## clean TiN (100) facet, reaction Y(MeCp)3 → C18H20Y* + H* (by C-H scission, on the surface's metal atoms; Y(MeCp)3 = tris(methylcyclopentadienyl)yttrium) at a full inhibitor layer of aniline (bound by aniline → C6H6N* + ½ H2; 4.5 per nm²), 10 Pa gas pressure, 1.78 nm² cell
transition-state theory on optB88-vdW//r2SCAN+rVV10 results
remark: not checked against measurements; a higher saddle may lie on the way; a product has no bond to the surface, and might desorb; from a constrained structure, not a true saddle; other bonds change too; with estimated vibrations
common logarithm of the rate coefficient for the reverse process (per second) at 250 °C: -2.1